Fe₆GaGe (P4/mmm, No. 123) by r²SCAN (remark: without LO-TO splitting) => highest optical phonon frequency at Γ 305 cm-1